{"compound": "SrAuP (11-20) surface", "space_group": "P-6m2, hexagonal", "system": "slab thickness = 8.6 Å", "method": "r²SCAN", "surface energy σ [J m-2]": 0.85}
{"compound": "Hf3IrAl3Si2", "space_group": "P-62m", "system": "(10-10) surface, 5.7 Å film", "method": "r²SCAN+D3(BJ)", "surface energy σ [J m-2]": 1.93}
{"compound": "V8W (100) surface", "space_group": "I4/mmm, tetragonal", "system": "slab thickness = 8.9 Å", "method": "WC", "remark": "doubtful: it includes the strain energy of another functional's geometry", "surface energy σ [J m-2]": 2.95}
{"compound": "Ag3In (100) surface", "space_group": "Pmmn, orthorhombic", "system": "slab thickness = 4.7 Å", "method": "LDA", "remark": "doubtful: it includes the strain energy of another functional's geometry", "surface energy σ [J m-2]": 1.01}
{"compound": "L10 VIr", "space_group": "P4/mmm", "system": "(101) surface, 17.4 Å film", "method": "PBEsol", "surface energy σ [J m-2]": 2.44}
{"compound": "BaZrF6", "space_group": "Cmme", "system": "(110) surface, 12.6 Å film", "method": "r²SCAN+D3(BJ)-ATM", "surface energy σ [J m-2]": 0.46}
{"compound": "MgHfIr2 (110) surface", "space_group": "Fm-3m, cubic", "system": "slab thickness = 11.2 Å", "method": "optB88-vdW", "remark": "doubtful: it includes the strain energy of another functional's geometry", "surface energy σ [J m-2]": 2.15}
{"compound": "YRh2Zn2", "space_group": "P4/mbm", "system": "(100) surface, 7.2 Å film", "method": "PET-MAD-S 1.6 (machine-learned potential)", "surface energy σ [J m-2]": 1.75}